Ni₂CoMoSi₅ [Imm2] / DFT (LDA) (remark: doubtful: it includes the strain energy of another functional's geometry) / energy of formation: -0.40 eV/atom
NiMo₂As [P2₁/m] / DFT (r2SCAN) / energy of formation: -0.06 eV/atom
Zn3FeS4 [I-42m] / DFT (r2SCAN) / energy of formation: -0.83 eV/atom
C₂H₆Cl₅SeTa [Cmc2₁] / r²SCAN+D3(BJ) / energy of formation: -0.78 eV/atom